compound	space group	theory	result
NiBe8	I4/mmm	DFT (r2SCAN)	ρ 2.98 g/cc; energy relative to competing phases 52 meV per atom; cohesion energy 4.01 eV/atom; DOS(E_F) 0.20 per eV per atom
NaCuHfSe3	Cmcm, orthorhombic	r²SCAN+rVV10	magnetic moment per atom 0.00 μ_B/atom
KZnP	P63/mmc, hexagonal	DFT (PBE)	ΔH_f -0.48 eV/atom
olivine-type BeAl2O4	-	diffusion Monte Carlo on cohesion (with LDA's fixed nodes)	diffusion Monte Carlo cohesive energy 6.39 eV/atom